Calculated properties

formula  theory  remark  result
amorphous 61.3ZrO2·31.2MgO·7.5La2O3  r2SCAN+rVV10  a learned potential made the glass  phonon heat capacity Cv(500 K) in the harmonic approximation 0.566 J/g·K; phonon heat capacity Cv(600 K) in the harmonic approximation 0.584 J/g·K
a-In13Ge22Se65  DFT (r2SCAN)  a learned potential made the glass  static k value 11.287